Simulation summary

Calculations on tetragonal Zr4LiN5 (I4/m) with r²SCAN yield a least plasma energy over polarisations of 4.34 eV, a ratio of the second-greatest to the greatest of the three principal plasma energies of 0.71, a share of sunlight that a flat surface absorbs of 48 %, a transmittance of daylight through a film 200 nm thick of 2 %, a plasmonic quality −ε1/ε2 at 555 nm of 0.00 and a reflectance at 555 nm of 12 %.
Calculations on tetragonal Ti10Co2N5I3 (P-4m2) (wavelength: 555, thickness: 200) with r²SCAN yield a least plasma energy over polarisations of 0.01 eV, a ratio of the second-greatest to the greatest of the three principal plasma energies of 1, a reflectance at 555 nm of 31 %, a plasmonic quality −ε1/ε2 at 555 nm of 0.00, a lightness L* of 63 and a redness a* of 8.
Calculations on tetragonal CrO2 (I4/m) with r²SCAN yield a least plasma energy over polarisations of 1.11 eV, a ratio of the second-greatest to the greatest of the three principal plasma energies of 0.73, a share of sunlight that a flat surface absorbs of 72 %, a transmittance of daylight through a film 10 nm thick of 89 %, a plasmonic quality −ε1/ε2 at 633 nm of 0.00 and a reflectance at 633 nm of 6 %.
With r²SCAN, we obtain for tetragonal NbLi4O4 (I4/m) a least plasma energy over polarisations of 0.08 eV, a ratio of the second-greatest to the greatest of the three principal plasma energies of 0.01, a share of sunlight that a flat surface absorbs of 61 %, a transmittance of daylight through a film 10 nm thick of 98 %, a plasmonic quality −ε1/ε2 at 633 nm of 0.00 and a reflectance at 633 nm of 40 %.